Q: What does MACE-MPA-0 (machine-learned potential) give for HfTiN2 [P3m1]?
A: The shear modulus (Hill average) is 144.1 GPa, the Young's modulus (Hill average) is 365.7 GPa, the elastic constant C11 is 455.4 GPa, the elastic constant C12 is 164.0 GPa, the elastic constant C13 is 176.4 GPa and the elastic constant C33 is 427.4 GPa.

Task: estimate the MACE-MPA-0 (machine-learned potential) result for MgZnSe$_{2}$ [P3m1, trigonal] (+0.5% axial strain in the [1-100] direction) (remark: without LO-TO splitting).
Answer: highest zone-center phonon 272 cm-1

Task: estimate the DFT-PBE result for 4H-SiC (-2.4% axial strain in the [0001] direction).
Answer: energy relative to the unstrained cell 10.66 meV/atom and uniaxial stress, positive in tension -12.99 GPa

Task: estimate the DFT-PBEsol result for a nanosheet of Bi$_{2}$S$_{3}$.
Answer: ionization potential 5.88 eV

Q: What does DFT-PBEsol give for a nanosheet of In$_{5}$GaSe$_{6}$ (ε$_{biax}$ = +1% in plane)?
A: The energy relative to the unstrained cell is 1.099 meV/atom and the mean in-plane stress, positive in tension is 0.715 N/m.

Task: estimate the DFT-PBE result for In6Ga2Te3Se5 [Pm] (remark: doubtful: the gap is so narrow that the bands may be inverted).
Answer: electron effective mass 0.07 m_e

Task: estimate the DFT-r2SCAN result for GeSi$_{3}$O$_{8}$ [Immm, orthorhombic].
Answer: electron effective mass 0.44 m_e

Q: What does HSE06@PBE give for Be$_{2}$Cd$_{4}$Se$_{3}$Te$_{3}$ [P3m1, trigonal]?
A: The computed smallest direct gap is 1.090 eV.

Task: estimate the r2SCAN+rVV10 result for MgSnS$_{2}$ [P4/nmm, tetragonal] (pressurized to 4 GPa).
Answer: volume 22.1 Å³/atom

Q: What does DFT-r2SCAN give for MgZnSiO$_{4}$ [C2/m, monoclinic] (-3% axial strain in the [010] direction)?
A: The computed smallest direct gap is 4.115 eV.

Task: estimate the DFT-PBEsol result for a sheet of MnPTe3.
Answer: magnetic moment 0.33 μB/atom

Q: What does DFT-PBEsol give for La$_{3}$Sc [Imm2, orthorhombic] (+1.2% axial strain in the [010] direction)?
A: The mean Fermi velocity is 2.154 10⁵ m/s, the energy relative to the unstrained cell is 0.535 meV/atom and the uniaxial stress, positive in tension is 0.573 GPa.

Q: What does MACE-MPA-0 (machine-learned potential) give for LaB$_{3}$O$_{6}$ [C2, monoclinic] (remark: without LO-TO splitting)?
A: The highest zone-center phonon is 1380 cm-1.

Q: What does PBE+D3 give for CuPt-ordered InGaAs$_{2}$?
A: The volume is 26.1 Å³/atom.

Q: What does DFT-r2SCAN give for Hf2NbTi3C6 [C2/m] (-2.4% biaxial strain in the (001) plane)?
A: The density of states within about 0.4 eV of the Fermi level is 0.182 states/eV per atom, the energy relative to the unstrained cell is 26.11 meV/atom and the mean in-plane stress, positive in tension is -16.42 GPa.

Q: What does DFT-PBEsol give for Sn5Si3 [P-43m]?
A: The bulk modulus is 55 GPa.

Task: estimate the CHGNet 0.3.0 (machine-learned potential) result for infinite-layer CaFeO$_{2}$ [P4/mmm, tetragonal].
Answer: shear modulus (Hill average) 36.28 GPa, Young's modulus (Hill average) 94.99 GPa, elastic constant C11 191.7 GPa, elastic constant C12 89.57 GPa, elastic constant C13 29.98 GPa and elastic constant C33 113.5 GPa

Q: What does DFT-r2SCAN give for Sn$_{5}$C$_{3}$ [P-43m, cubic]?
A: The volume is 20.3 Å³/atom.

Q: What does HSE06@PBE give for HfZr$_{3}$Se$_{8}$ [P1, triclinic]?
A: The computed smallest direct gap is 1.650 eV.

Q: What does rev-vdW-DF2 give for Lu$_{2}$AgTl [Fm-3m, cubic]?
A: The computed band gap is 0.00 eV.

Q: What does DFT-PBEsol give for AgCuNiSn [R3m, rhombohedral] (pressurized to 20 GPa)?
A: The volume is 13.3 Å³/atom.

Q: What does SCAN give for M-type LuTaO4 [C2/c] (remark: doubtful: it includes the strain energy of another functional's geometry)?
A: The energy relative to the Pc structure is -31.71 meV/atom.

Task: estimate the DFT-PBE result for LaTaO4 [P4/mmm] (on the lattice of LuTaO4).
Answer: hole mass (harmonic mean over directions) 1.168 m_e

Q: What does PET-MAD-S 1.6 (machine-learned potential) give for SnGeSi$_{4}$N$_{8}$ [R3m, rhombohedral]?
A: The elastic constant C44 is 194.2 GPa.